Simulation summary

Formula  Space group  Functional  Shear modulus [GPa]  Young's modulus E [GPa]
EuRh3B2  P6/mmm  PBE  99  253
ordered HoOBr0.2Cl0.8  P4/ncc  r2SCAN+rVV10  20  50